First-principles data

crystal & symmetry & functional & hole mobility parallel to c at T = 300 K [cm²/(V s)] & hole mobility parallel to the applied stress at 300 K [cm²/(V s)] \\
\hline
trigonal GeSi$_{2}$ & #156 & PBEsol on HSE06 bands+SOC & 1019 & 1019 \\